When bis(ethylbenzene)molybdenum adsorbed on a full inhibitor layer of acetylacetone (enol) (bound by Hacac → C5H7O2* + ½ H2; 3.3 per nm²), less one molecule per cell, on bare (110) face of molybdenum (1.54 nm² of surface per supercell) is calculated with r2SCAN+rVV10, the smallest adsorbate–inhibitor H–H separation is 2.00 Å, the Mo height of the precursor above the pristine layer's top heavy atom is 2.9 Å and the net charge of the adsorbed molecule by Bader charge analysis is 0.15 e. We ran r2SCAN+rVV10 on tricarbonyl(1,3-cyclohexadiene)ruthenium adsorbed on a full inhibitor layer of acetylacetone (enol) (bound by Hacac → C5H7O2* + ½ H2; 3.4 per nm²) on TiN(100) (clean surface) (1.78 nm² of surface per supercell) (remark: its electronic state is in doubt) and found that its smallest adsorbate–inhibitor H–H separation is 2.09 Å, its Ru height of the precursor above the pristine layer's top heavy atom is 3.4 Å and its net charge of the adsorbed molecule by Bader charge analysis is -0.02 e.